Simulation summary

tetragonal YZrGe in P4/nmm
functional: r2SCAN meta-GGA
cell volume per atom: 23.2 A^3/atom

cubic NiF₃ in Pm3̄m
functional: DFT (PBEsol)
cell volume per atom: 12.6 A^3/atom

Ba2WO5 in Pnma
functional: HSE06 hybrid DFT
cell volume per atom: 15.3 A^3/atom

SnPtS4 in P-4m2
functional: MACE-MPA-0 (machine-learned potential)
cell volume per atom: 22.4 A^3/atom